Compound	Space group	Case	Functional	Remark	Calculated electronic band gap [eV]
SnMnO<sub>3</sub>	#148	fixed MnGeO<sub>3</sub> cell	DFT-PBEsol	doubtful: the gap is so narrow that the bands may be crossed or inverted	0.03
TiWN<sub>2</sub>	#164	-	DFT-PBEsol	-	0.00